DFT results

[r²SCAN ΔSCF on r²SCAN+rVV10 geometries] a-HfO2 (6.7 OH/nm²), surface Hf atom (bonded to 6 O, and to I of the adsorbate; 3.1 Å below the adsorbate-free surface's top heavy atom) beside intact adsorbed HfI4, at a coverage of 0.84/nm² (remark: its lab check passed, but had no case like this; one small patch, and a learned potential made the glass; its calibration, in a metal, may not carry over; less sure for a transition metal in a compound): core-level Hf 4f7/2 binding energy (from the vacuum level of the adsorbate-free surface, calibrated to one measured line) = 20.92 eV
[PBEsol ΔSCF on r²SCAN+rVV10 geometries] (101) face of alpha-cristobalite SiO2 carrying 4.9 hydroxyls per square nanometre as single silanols, Hf atom (bonded to 4 O, and to O of the surface) of intact adsorbed Hf(OEt)4, at a coverage of 0.61/nm² (remark: its lab check passed, but had no case like this; its calibration, in a metal, may not carry over; at best metastable, as a reacted form is lower; less sure for a transition metal in a compound): core-level Hf 4f7/2 binding energy (from the vacuum level of the adsorbate-free surface, calibrated to one measured line) = 21.18 eV